Within r2SCAN+rVV10, the reaction OH* + PhPO3H2 → C6H6O3P* + H2O (PhPO3H2 = phenylphosphonic acid) on SiOCH, modeled as methylated amorphous SiO₂ with 2.8 Si-CH₃ and 1.4 OH per nm² (lateral cell area: 1.45 nm²) (remark: one patch of a glass that a learned potential made; the slab may have a lower form) is found to have a dTS(H–O) of the bond formed in the reaction of 1.00 Å, a dTS(Si–O) of the bond formed in the reaction of 1.68 Å, an O–H separation at the saddle point for the bond that breaks of 1.63 Å, a Si–O separation at the saddle point for the bond that breaks of 2.16 Å, a minimum possible magnitude of the transition state's imaginary frequency of 91 cm-1 and a ΔZPE‡ relative to the separated reactants of 0.06 eV. The reaction Hf(NMe2)4 → HfC8H24N4(H)* (in which the surface's O-H bond parts, with what it took from the surface in brackets; Hf(NMe2)4 = tetrakis(dimethylamido)hafnium) at a full inhibitor layer of 1-octanethiol (bound by OctSH + OH* → C8H17S* + H2O; 4.2 per nm²), less one molecule per cell, on non-crystalline HfO₂ with 6.7 surface OH groups per square nanometer (surface cell area 1.19 nm², p = 10 Pa) was studied in transition-state theory on rev-vdW-DF2//r2SCAN+rVV10 (remark: not checked against measurements; from a constrained structure, not a true saddle; one patch of a glass that a learned potential made; the top may be a constrained point on the way into the layer; with estimated vibrations), where its activation energy for reaction out of the adsorbed state from the Arrhenius equation at 250 °C equals 0.87 eV, its log10(k/s⁻¹) from the adsorbed state at 250 °C equals 1.5, its log10(k_rev/s⁻¹) at 250 °C equals 2.0 and its log10 of the site-normalized forward reaction rate in s⁻¹ at 250 °C, treating the reaction as irreversible equals -7.9. Within transition-state theory on r2SCAN+rVV10, the reaction MoF6 → MoF4* + F* + F* at a full inhibitor layer of trimethoxy(propyl)silane (bound by Si(nPr)(OMe)3 → SiC5H13O2* + CH2O* + ½ H2; 2.0 per nm²) on clean (110) surface of molybdenum (surface cell area 1.54 nm², p = 10 Pa) (remark: not checked against measurements; from a constrained structure, not a true saddle; the adsorbed precursor is ionized, so this holds only at about one per cell; the inhibitors move aside, over an unknown barrier; the rate leaves out the wait in a deeper state, so may be far too fast; the top may be a constrained point on the way into the layer; with estimated vibrations) is found to have a log₁₀ of the net reaction rate per surface site (s⁻¹) at 250 °C, side reactions ignored of 4.2, a log₁₀ of the net reaction rate per surface site (s⁻¹) at 400 °C, side reactions ignored of 4.1 and a log₁₀ of the net reaction rate per surface site (s⁻¹) at 550 °C, side reactions ignored of 4.1. The reaction Hf(NMe2)4 → Hf(NMe2)3* + NMe2* (with further changes of bonds; Hf(NMe2)4 = tetrakis(dimethylamido)hafnium) on pristine NiSi(010) in the Pnma setting, where b is the smallest lattice parameter (lateral cell area: 1.13 nm²) was studied in r2SCAN+rVV10 (remark: crowded by its periodic images; other bonds change too; the slab has a lower form), where its Hf–N separation at the saddle point for the bond that breaks equals 3.55 Å, its minimum possible magnitude of the transition state's imaginary frequency equals 109 cm-1 and its ΔZPE‡ relative to the separated reactants equals 0.15 eV. Within transition-state theory on rev-vdW-DF2//r2SCAN+rVV10, the reaction Ru(EtCp)2 → C14H17Ru* + H* (by C-H scission; Ru(EtCp)2 = bis(ethylcyclopentadienyl)ruthenium) on Co(0001)-(1×1)-H with H in fcc sites (surface cell area 0.84 nm², p = 10 Pa) (remark: this method missed its lab check on sticking probabilities; another reaction may be faster; crowded by its periodic images) is found to have an activation energy for reaction out of the adsorbed state from the Arrhenius equation at 250 °C of 1.91 eV, a log10(k/s⁻¹) from the adsorbed state at 250 °C of -5.8, a log10(k_rev/s⁻¹) at 250 °C of 12.9 and a log10 of the reactive sticking coefficient at 250 °C of -15.4. Within transition-state theory on rev-vdW-DF2//r2SCAN+rVV10, the reaction O-[C6H12BO2]* + MoO2Cl2 → O-MoO2Cl* + [C6H12BO2]Cl at a full inhibitor layer of pinacolborane (bound by HBpin + H* → BC6H12O2* + H2; 2.7 per nm²) on non-crystalline Al₂O₃ with 7.2 surface OH groups per square nanometer (surface cell area 1.11 nm², p = 10 Pa) (remark: not checked against measurements; an unconfirmed saddle; one patch of a glass that a learned potential made; the slab has a lower form; with estimated vibrations) is found to have an activation energy for reaction out of the adsorbed state from the Arrhenius equation at 400 °C of 0.90 eV, a log10(k/s⁻¹) from the adsorbed state at 400 °C of 4.8, a log10(k_rev/s⁻¹) at 400 °C of 10.8 and a log10 of the reactive sticking coefficient at 400 °C of -9.0. The reaction [C6H12BO2]* + Ru(tmm)(CO)3 → [C6H12BO2]Ru(tmm)(CO)2* + CO (Ru(tmm)(CO)3 = tricarbonyl(trimethylenemethane)ruthenium) at a full inhibitor layer of pinacolborane (bound by HBpin + H* → BC6H12O2* + H2; 1.7 per nm²) on amorphous Si₃N₄ with 4.3 NH₂ and 4.3 NH per 100 Å² of surface (surface cell area 1.16 nm², p = 10 Pa) was studied in transition-state theory on r2SCAN+rVV10 (remark: not checked against measurements; its edge-sharing tetrahedra may be unusually reactive; one patch of a glass that a learned potential made; the slab has a lower form; with estimated vibrations), where its activation energy for reaction out of the adsorbed state from the Arrhenius equation at 250 °C equals 2.15 eV, its log10 of the prefactor of the reaction from the adsorbed state in s⁻¹ at 250 °C equals 13.5, its log10(k/s⁻¹) from the adsorbed state at 250 °C equals -7.3, its log10(k_rev/s⁻¹) at 250 °C equals 8.7 and its log10 of the reactive sticking coefficient at 250 °C equals -20.5. Within transition-state theory on r2SCAN+rVV10, the reaction Hf(NMe2)4 → Hf(NMe2)3* + NMe2* (Hf(NMe2)4 = tetrakis(dimethylamido)hafnium) at a full inhibitor layer of aniline (bound by aniline → C6H6N* + ½ H2; 3.9 per nm²) on clean (100) surface of copper (surface cell area 1.01 nm², p = 10 Pa) (remark: not checked against measurements; a higher saddle may lie on the way; a lower path may exist; an unconfirmed saddle; the inhibitors move aside, over an unknown barrier; the product can fall back, so it assumes a further step that takes 1 s; with estimated vibrations) is found to have a log₁₀ of the net reaction rate per surface site (s⁻¹) at 150 °C, side reactions ignored of -31.2, a log₁₀ of the net reaction rate per surface site (s⁻¹) at 250 °C, side reactions ignored of -28.7 and a log₁₀ of the net reaction rate per surface site (s⁻¹) at 350 °C, side reactions ignored of -27.1. The reaction Si-H* + Hf(NEtMe)4 → Si-NEtMe* + HfH(NEtMe)3 (Hf(NEtMe)4 = tetrakis(ethylmethylamido)hafnium) on H-terminated Si(110) (one H per top-layer Si atom) (lateral cell area: 1.25 nm²) was studied in HSE06-D3(BJ)//r2SCAN+rVV10 (remark: r2SCAN+rVV10 missed its lab check on barriers; crowded by its periodic images; from a constrained structure, not a true saddle), where its activation energy from the adsorbed state equals 1.38 eV. The reaction [C6H6N]* + InMe3 → Me* + [C6H6N]InMe2* (InMe3 = trimethylindium) at a full inhibitor layer of aniline (bound by aniline → C6H6N* + ½ H2; 4.5 per nm²), less one molecule per cell, on clean (100)-oriented TiN surface (lateral cell area: 1.78 nm²) was studied in optB88-vdW//r2SCAN+rVV10 (remark: not checked against measurements), where its ETS relative to the separated reactants equals 0.14 eV, its activation energy from the adsorbed state equals 1.19 eV and its final-state energy with products adsorbed, relative to reactants at infinite separation equals -0.55 eV. Tricarbonyl(trimethylenemethane)ruthenium adsorbed on a full inhibitor layer of butanethiol (bound by BuSH → C4H9S* + ½ H2; 6.1 per nm²) on clean (110) surface of tungsten (lateral cell area: 1.48 nm²) was studied in rev-vdW-DF2//r2SCAN+rVV10 (remark: not checked against measurements), where its energy change on adsorption of the intact molecule (negative if bound) equals -0.26 eV. The reaction [C6H6N]* + Si(OH)(OtBu)3 → OH* + [C6H6N]Si(OtBu)3* (Si(OH)(OtBu)3 = tris(tert-butoxy)(hydroxy)silane) at a full inhibitor layer of aniline (bound by aniline → C6H6N* + ½ H2; 1.9 per nm²) on bare Ru(0001) (1.57 nm² cell, gas at 10 Pa) was studied in transition-state theory on rev-vdW-DF2//r2SCAN+rVV10 (remark: not checked against measurements; an unconfirmed saddle; the product can fall back, so it assumes a further step that takes 1 s; with estimated vibrations), where its log₁₀ of the net reaction rate per surface site (s⁻¹) at 150 °C, side reactions ignored equals -9.6, its log₁₀ of the net reaction rate per surface site (s⁻¹) at 250 °C, side reactions ignored equals -10.8 and its log₁₀ of the net reaction rate per surface site (s⁻¹) at 350 °C, side reactions ignored equals -11.6. The reaction MoH(C5H5)2* + H2 → MoH2(C5H5)* + CpH on amorphous TiO2 with 4.1 OH per nm², carrying the product of O-H* + MoCp2H2 → O-MoH(C5H5)2* + H2 (1.46 nm² cell) was studied in rev-vdW-DF2//r2SCAN+rVV10 (remark: not checked against measurements; one patch of a glass that a learned potential made; the reference surface relaxed to a lower form; the surface rearranged as it relaxed), where its final-state energy with products adsorbed, relative to reactants at infinite separation equals 0.25 eV, its ΔEr for non-interacting reactants going to non-interacting products equals 1.07 eV and its E_des of the gaseous product equals 0.82 eV. The reaction Ru(EtCp)2 → Ru(EtCp)* + EtCp* (Ru(EtCp)2 = bis(ethylcyclopentadienyl)ruthenium) on uncovered cubic TaN(100) in a distorted form (lateral cell area: 1.54 nm²) was studied in RPBE//r2SCAN+rVV10 (remark: r2SCAN+rVV10 missed its lab check on barriers; a higher saddle may lie on the way; a structure isn't fully relaxed; its electronic state is in doubt; the ideal slab's distortion is peculiar to this cell; the saddle may be that of another motion), where its activation energy from the adsorbed state equals 1.51 eV and its ETS relative to the separated reactants equals 2.07 eV. Within rev-vdW-DF2//r2SCAN+rVV10, the reaction O-H* + Ru(EtCp)2 → O-Ru(EtCp)* + EtCpH (Ru(EtCp)2 = bis(ethylcyclopentadienyl)ruthenium) at a full inhibitor layer of ethanol (bound by EtOH + OH* → C2H5O* + H2O; 3.4 per nm²), less one molecule per cell, on OH-terminated a-MoO₃ (4.1 OH/nm²) as a model for molybdenum native oxide (lateral cell area: 1.46 nm²) (remark: not checked against measurements; from a constrained structure, not a true saddle; one patch of a glass that a learned potential made) is found to have an ETS relative to the separated reactants of 0.73 eV and a change in transition-state energy on inhibition, inhibited minus uninhibited, most favourable site on each surface of 0.71 eV. The reaction MoO2Cl2 → MoO2Cl* + Cl* at a full inhibitor layer of (dimethylamino)trimethylsilane (bound by SiMe3(NMe2) + H* → SiC3H9* + C2H7N; 2.8 per nm²) on hydroxyl-covered wurtzite ZnO(0001) (bridging OH coverage 5.6 nm⁻²) (surface cell area 1.44 nm², p = 10 Pa) was studied in transition-state theory on rev-vdW-DF2//r2SCAN+rVV10 (remark: not checked against measurements; from a constrained structure, not a true saddle; the polar slab has an unscreened field; the top may be a constrained point on the way into the layer; with estimated vibrations), where its activation energy for reaction out of the adsorbed state from the Arrhenius equation at 400 °C equals 0.82 eV, its log10(k/s⁻¹) from the adsorbed state at 400 °C equals 5.0 and its log10 of the site-normalized forward reaction rate in s⁻¹ at 400 °C, treating the reaction as irreversible equals -6.5.